formula & symmetry & method & interband ε2 (0.5 eV) & interband ε2 (0.75 eV) & interband ε2 (1 eV) & interband ε2 (1.25 eV) & interband ε2 (1.5 eV) & interband ε2 (2 eV) \\
\hline
Co4Si5 & P21/m & r²SCAN & 14 & 9.2 & 11 & 12 & 17 & 17 \\